HSE06 gives La3Ti3Al2C2 in Fmmm (remark: doubtful: the cell and its end members may not have kept one structure) an energy of mixing from Ti3AlC and La3AlC in the Pm-3m structure of 276.7 meV/atom.